| Formula | Symmetry | Method | Result |
|---|---|---|---|
| ordered Mg₀.₅Cd₀.₂₅Zn₀.₂₅Se | P3m1 | GGA-PBEsol | elastic modulus C13 36.71 GPa; elastic modulus C33 85.81 GPa; elastic modulus C44 13.55 GPa; Hill-averaged Poisson ratio 0.358; longitudinal wave velocity of the polycrystalline aggregate 4.086 km s⁻¹; shear sound speed (polycrystalline) 1.920 km s⁻¹ |
| D022 niobium trialuminide | - | HSE | density of states within about 0.4 eV of the Fermi energy 0.125 states/eV per atom |